Simulation summary

optB88-vdW predicts that Ca3Zn6As3BiP2 (P31m) (remark: doubtful: it includes the strain energy of another functional's geometry) has a mixing energy relative to CaZn2AsBi and CaZn2AsP in the P3m1 structure of 5.945 meV per atom.